DFT results

r2SCAN meta-GGA predicts that Al₃NPAs in P3m1 (biaxial ε∥ = +1%, (112̄0) plane) has an out-of-plane strain normal to (112̄0) of -0.878 %.
HSE06 hybrid DFT gives wurtzite CdTe in P6₃mc (biaxial ε∥ = +3%, (112̄0) plane) an out-of-plane strain normal to (112̄0) of -2.569 %.
HSE06 hybrid DFT predicts that Mg₂SrH₆ in P3̄1m (biaxial ε∥ = -0.75%, (112̄0) plane) has an out-of-plane strain normal to (112̄0) of 0.553 %.
r2SCAN meta-GGA predicts that CrSnO2 in P63/mmc (+1.5% biaxial strain in the (11-20) plane) has an out-of-plane strain normal to (112̄0) of -1.085 %.
r2SCAN meta-GGA gives 2H-SiC in P6₃mc (biaxial ε∥ = +0.8%, (112̄0) plane) an out-of-plane strain normal to (112̄0) of -0.220 %.
r2SCAN meta-GGA predicts that AlSiCN in P3m1 (-1.5% biaxial strain in the (11-20) plane) has an out-of-plane strain normal to (112̄0) of 0.704 %.
r2SCAN meta-GGA gives Sn₃Ge₈Pb in P3m1 (biaxial ε∥ = -1.5%, (112̄0) plane) an out-of-plane strain normal to (112̄0) of 0.746 %.
r2SCAN meta-GGA predicts that AgInSe2 in R-3m (-0.75% biaxial strain in the (11-20) plane) has an out-of-plane strain normal to (112̄0) of 0.672 %.
r2SCAN meta-GGA gives B₂NP in P3m1 (biaxial ε∥ = -1.5%, (112̄0) plane) an out-of-plane strain normal to (112̄0) of 0.504 %.
r2SCAN meta-GGA gives alpha-Si₃N₄ (biaxial ε∥ = +1.5%, (112̄0) plane) an out-of-plane strain normal to (112̄0) of -0.935 %.
r2SCAN meta-GGA predicts that Al₂Ga₂AsSb₃ in P3m1 (biaxial ε∥ = +2%, (112̄0) plane) has an out-of-plane strain normal to (112̄0) of -1.053 %.
r2SCAN meta-GGA predicts that 2H-AlAgO₂ (biaxial ε∥ = -0.75%, (112̄0) plane) has an out-of-plane strain normal to (112̄0) of 0.389 %.
r2SCAN meta-GGA predicts that Al₂PtHf₆ in P6̄2m (biaxial ε∥ = -3%, (112̄0) plane) has an out-of-plane strain normal to (112̄0) of 2.513 %.
r2SCAN meta-GGA gives GaIn₅P₅As in P3m1 (biaxial ε∥ = -2%, (112̄0) plane) an out-of-plane strain normal to (112̄0) of 1.470 %.
r2SCAN meta-GGA gives hexagonal WC (biaxial ε∥ = +3%, (112̄0) plane) an out-of-plane strain normal to (112̄0) of -1.427 %.
r2SCAN meta-GGA predicts that Ta₂BaO₆ in P3̄1m (biaxial ε∥ = -3%, (112̄0) plane) has an out-of-plane strain normal to (112̄0) of 2.562 %.